* ZrPt₁₂In₃ [No. 123]: r2SCAN meta-GGA average imaginary part of the interband relative permittivity (800–2500 nm) 34